We ran r2SCAN+rVV10 on β-vanadium pentoxide (at 300 K) and found that its median heat-carrier speed in the least thermally conductive direction is 2.1 km s⁻¹ and its median heat-carrier lifetime in the least thermally conductive direction is 25 ps.
We ran r2SCAN+rVV10 on monoclinic BiSe2 (bismuth diselenide) (C2/m) (at 300 K) and found that its median heat-carrier speed in the least thermally conductive direction is 1.1 km s⁻¹ and its median heat-carrier lifetime in the least thermally conductive direction is 17 ps.